r2SCAN+rVV10 gives one Ne atom on free-standing monolayer 1H-MoS2 with two neighbouring S vacancies in the upper face (translocation transition state) (remark: bonds of the sheet break open; new bonds form within the sheet) a highest harmonic normal-mode frequency of the guest with all host atoms fixed of 436 1/cm, a 2nd highest harmonic vibrational frequency of the guest (sheet fixed) of 241 1/cm and a ν‡ along the reaction coordinate (sheet held fixed) of 141 1/cm. r2SCAN+rVV10 gives a single Se atom on suspended monolayer h-BN with a tetravacancy formed by removing one N and its three nearest neighbours, its 6 edge atoms substituted by O (translocation transition state) a highest harmonic normal-mode frequency of the guest with all host atoms fixed of 163 1/cm and a 2nd highest harmonic vibrational frequency of the guest (sheet fixed) of 158 1/cm. r2SCAN+rVV10 predicts that one Br atom on free-standing graphene with a four-atom hole (one C and its three neighbours) (where it lands) (remark: within the noise) has a 2nd highest harmonic vibrational frequency of the guest (sheet fixed) of 90 1/cm and a 3rd highest guest harmonic frequency in the rigid-membrane approximation of 68 1/cm. r2SCAN+rVV10 gives one F atom on a free-standing trigonal prismatic (1H) WSe2 monolayer with one top-plane Se atom removed (translocation transition state) (remark: bonds of the sheet break open; within the noise) a 3rd highest guest harmonic frequency in the rigid-membrane approximation of 77 1/cm. r2SCAN+rVV10 gives one H2 molecule on free-standing graphene with a four-atom hole (one C and its three neighbours) (translocation transition state) a highest harmonic normal-mode frequency of the guest with all host atoms fixed of 4577 1/cm, a 2nd highest harmonic vibrational frequency of the guest (sheet fixed) of 970 1/cm, a 3rd highest guest harmonic frequency in the rigid-membrane approximation of 968 1/cm, a 4th largest harmonic eigenfrequency of the guest with the host lattice fixed of 697 1/cm, a 5th largest harmonic eigenfrequency of the guest with the host lattice fixed of 694 1/cm and a ν‡ along the reaction coordinate (sheet held fixed) of 417 1/cm.